First-principles data

Compound & Method & Remark & Activation energy including any defect formation [eV] \\
\hline
diffusion of Cr through the fcc Au lattice & r2SCAN & this method missed its lab check & 1.23 \\